DFT results

A sodium antisite on the lithium site in NaLi3SiO4 (I41/a) (site (0.03, 0.09, 0.56), multiplicity 16, Wyckoff letter f) was studied in r2SCAN with HSE06 band edges, where its ε(0/+) − Ev equals 1.10 eV and its Ec − ε(0/+) equals 5.37 eV. Within HSE06, nitrogen substituting for oxygen in NaPrO2 (I41/amd) (remark: 4f levels left out) is found to have an ε(2+/3+) − Ev of 0.75 eV, an Ec − ε(2+/3+) of 3.99 eV, an ε(0/2+) − Ev of 1.37 eV, an Ec − ε(0/2+) of 3.37 eV, an ε(-/0) − Ev of 2.15 eV and an Ec − ε(-/0) of 2.58 eV. Within HSE06, a hydrogen interstitial in Al2Sn(BO3)2F2 (I41/amd) is found to have an ε(-/+) − Ev of 3.06 eV and an Ec − ε(-/+) of 2.27 eV. Within DD-RSH-CAM, vanadium substituting for hafnium in HfO2 (hafnium dioxide) (Pca21) is found to have an ε(0/+) − Ev of 1.54 eV, an Ec − ε(0/+) of 5.64 eV, an ε(-/0) − Ev of 2.71 eV, an Ec − ε(-/0) of 4.47 eV, an ε(2-/-) − Ev of 4.90 eV and an Ec − ε(2-/-) of 2.28 eV. The nitrogen self-interstitial in LiBa2ReN4 (P21/m) was studied in r2SCAN with HSE06 band edges, where its ε(0/+) − Ev equals 1.28 eV, its Ec − ε(0/+) equals 1.54 eV, its ε(-/0) − Ev equals 2.17 eV and its Ec − ε(-/0) equals 0.65 eV. An indium vacancy paired with tin substituting for indium in CuAu-type InGaAs2 (chemically ordered alloy) was studied in r2SCAN (remark: Sn_In–v_In can rearrange into a lower defect), where its ε(2-/-) − Ev equals 0.32 eV. C on O's site in RbDyO2 (R-3m) was studied in r2SCAN with HSE06 band edges (remark: further charges may be stable; 4f levels left out), where its ε(0/4+) − Ev equals 2.22 eV, its Ec − ε(0/4+) equals 2.86 eV, its ε(-/0) − Ev equals 3.43 eV, its Ec − ε(-/0) equals 1.65 eV, its ε(2-/-) − Ev equals 4.13 eV and its Ec − ε(2-/-) equals 0.94 eV. Hafnium substituting for silicon paired with carbon substituting for oxygen in low quartz (silicon dioxide) was studied in PBE0 (remark: C_O–Hf_Si(-1) has rearranged away from the named sites; C_O–Hf_Si(-2) has rearranged away from the named sites), where its ε(2-/-) − Ev equals 5.34 eV.